- V7Pd9 in I4/mmm, no. 139: GGA-PBEsol average volume per atom 13.7 Å³ per atom
- NaMgAsO4 in I-4, no. 82: GGA-PBEsol average volume per atom 15.3 Å³ per atom
- V5Co in Cmmm, +0.75% biaxial strain in the (001) plane: PET-OMat-S (machine-learned potential) average volume per atom 12.9 Å³ per atom
- Mo2Ga2C in P63/mmc, no. 194, -0.8% axial strain in the [0001] direction: GGA-PBEsol average volume per atom 14.2 Å³ per atom
- In2Al2PAs3 in Cmm2, no. 35, biaxially strained by +3% in the (001) plane: r²SCAN average volume per atom 25.5 Å³ per atom
- Heusler ZrRh2Sn: GGA-PBEsol average volume per atom 16.8 Å³ per atom
- K7Li5Sb4O16 in P2, no. 3: SevenNet-0 (machine-learned potential) average volume per atom 15.2 Å³ per atom
- Co3RuNi4Si4 in Cc, no. 9: SevenNet-l3i5 (machine-learned potential) (remark: doubtful: it relaxed to a cell whose proportions differ from the given one's by over 8%) average volume per atom 11.4 Å³ per atom
- HfRh4Cu2Si in P4/mmm, no. 123: MACE-MPA-0 (machine-learned potential) average volume per atom 14.0 Å³ per atom
- LiCdBN2 in I-4m2: AM05+U average volume per atom 14.8 Å³ per atom
- Sr2CdZnO2Se2 in P3m1: MACE-MPA-0 (machine-learned potential) average volume per atom 22.5 Å³ per atom
- MoMnIrGe in F-43m, no. 216, -1% axial strain in the [001] direction: r²SCAN (remark: doubtful) average volume per atom 14.0 Å³ per atom
- UIr2Ge2 in I4/mmm, no. 139, biaxially strained by +2% in the (001) plane: HSE (remark: not the ground state; doubtful) average volume per atom 18.4 Å³ per atom
- Ga6C3N2 in R-3m, no. 166: r²SCAN average volume per atom 12.1 Å³ per atom
- Cu2BiSbS2Cl4 in Amm2, no. 38: r2SCAN+D3(BJ) average volume per atom 21.3 Å³ per atom
- Ca2MgAuN in P4/mmm, no. 123: SevenNet-l3i5 (machine-learned potential) average volume per atom 20.2 Å³ per atom